Calculations on the hafnium–zinc complex (Hf_Ga–Zn_Ga) in β-gallium oxide (C2/m, monoclinic) (charge +1, spin 1/2, on the Ga site with 4 O at a mean 1.84 Å and the Ga site with 6 O at a mean 2.00 Å, about C1 symmetry, nucleus: Ga with 4 O at 1.81 to 1.90 Å, 1.9 Å from the atom with the most spin) with HSE (remark: the isotropic part lacks core polarization) yield a ⁶⁹Ga isotropic hyperfine coupling of -63.3 MHz and a dipolar hyperfine coupling T(⁶⁹Ga) (A∥ = A_iso + 2T) of -0.92 MHz.

Calculations on W diffusion along the Σ11 (332)[1-10] symmetric tilt grain boundary in bcc Mo with RPBE (remark: the same calculation in r2SCAN missed its lab check) yield a migration barrier of the W_Mo–V_Mo complex in the [1-10] direction of 1.47 eV, a migration barrier of the W_Mo–V_Mo complex in the [11-3] direction of 1.11 eV, an Em(W_i) along [1-10], interstitial or interstitialcy of 1.05 eV and an Em(W_i) along [11-3], interstitial or interstitialcy of 0.83 eV.

With HSE, we obtain for the silicon–vacancy complex (Si_Al–V_Al) in wurtzite aluminum nitride (charge -1, spin 1/2, about C1 symmetry, nucleus: Al with 4 N at 1.89 to 1.90 Å, 4.62 Å from the atom with the most spin) (remark: the isotropic part lacks core polarization) an isotropic hyperfine parameter a for ²⁷Al of 5.34 MHz and an axial part b of the aluminum-27 hyperfine interaction (A∥ = A_iso + 2b) of 1.07 MHz.

With PBEsol on r²SCAN+rVV10 geometries, we obtain for (Si_Hf, V_O) defect pair at the 180° domain wall parallel to (100) in the polar orthorhombic Pca2₁ phase of HfO2 (tetragonal distortion reversed and polar layers not offset, charge 0, defect at fractional (0, 0, 0) and (0.25, -0.25, 0.25) of the non-polar parent cell, 3-coordinate O site, one defect per 51 Å² of wall, wall migrating with O moving across the cation plane) (remark: not checked against measurements) a clean-wall barrier for an equal wall area of 0.103 eV.

With r²SCAN+rVV10, we obtain for Ir(111) + 7.9 O/nm² (adsorbed on the bare surface) (cell area 0.76 nm²) a mean Bader atomic charge qB of added fcc-site O bonded to 3 neighboring Ir of -0.79 e and an average O-Ir bond length for added O at an fcc hollow site bonded to 3 Ir of 2.023 Å.

With optB86b-vdW on r²SCAN geometries, we obtain for interstitial Au in V2AlC (P63/mmc) (remark: not checked against measurements) a heat of solution of Au from bulk gold of 2.89 eV.

Calculations on C on O's site next to La on Hf's site in monoclinic HfO2 (P21/c) (on the O site with 4 Hf neighbours at a mean 2.20 Å, net spin 1 μB at charge -2 and 0 μB at charge -3, in a metastable form at charge -3) with DD-r²SCAN (remark: the pair isn't bound at some charges; the host also self-traps holes; such values missed their lab check) yield an emission FWHM at 0 K for hole capture in charge state -3 of 0.49 eV.

With LAK on r²SCAN geometries, we obtain for an H atom (neighbours Ga at 1.66 Å (which has 3 O), Ga at 1.79 Å (3 O); nearest O at 2.52 and 2.67 Å) at an O vacancy holding one H (charge 0; as H on metal; the missing O was bonded to 3 Ga; nearest metals Ga at 1.7 Å, Ga at 2.0 Å, Ga at 2.0 Å, Zn at 3.5 Å and Ga at 3.5 Å) in amorphous Ga-Zn oxide (Ga:Zn = 2:1) (remark: not checked against measurements; a learned potential made the glass; this form is never the stable one in HSE06) an isotropic hyperfine constant A_iso of ¹H of 124 MHz, an A_min(¹H) (hyperfine principal value of smallest magnitude) of 112 MHz, a principal hyperfine parameter Aii of ¹H (second largest in magnitude) of 113 MHz and an A_max(¹H) (hyperfine principal value of largest magnitude) of 146 MHz.

With binary-encounter-Bethe (BEB) theory on G0W0 levels//ωB97X-D3(BJ), we obtain for gaseous GeMeI2 (name: diiodo(methyl)germanium) (remark: not checked against measurements) an electron energy at the ionization cross section maximum of 54 eV.

Calculations on Ta_Ru substitutional defect in amorphous Ru72B28 (mean across local environments, one per site) with r²SCAN (remark: this method missed its lab check; a learned potential made the glass; some hops differ from the host atom's; only 2 sites gave a value; sites were chosen for an easy hop of the host's atom) yield a vacancy-hop activation energy relative to Ru self-diffusion (migration barrier difference minus binding energy) of -0.43 eV.

Calculations on the etch step *Ta + *OH + HF(g) → *Ta-F + H2O(g) (HF turning OH into H2O) on amorphous Ta2O5 with 4.7 OH per nm² (at a site with one Ta that starts bonded to O at 1.90, O at 1.90, O at 1.90, O at 2.04, O at 2.09 and O at 2.10 Å, 1.27 nm² cell) with RPBE//r²SCAN+rVV10 (remark: not checked against measurements; a better way to the gas may need less; a higher saddle may lie on the way; one patch of a glass that a learned potential made; other bonds change too; the saddle covers only a later part of the step; the surface is metastable, as it has a lower form) yield a max(E_later − E_earlier) over all pairs of states on the reaction pathway, desorption included of 1.06 eV.

Calculations on the reaction As-Se + H2 → As-H + H-Se of one molecule with one As-Se bond in amorphous phase of As2Se3 (single typical site: bond length 2.42 Å, As under attack with 3 Se neighbors, departing Se with 2 As neighbors and a bond angle of 91°) with r²SCAN on r²SCAN+rVV10 geometries (remark: the same calculation in r2SCAN+rVV10 missed its lab check on reaction energies; a learned potential made the glass; the attacked bond doesn't fully break) yield a ΔEr with respect to the isolated gas molecule and the empty glass host (exothermic if < 0) of 1.13 eV.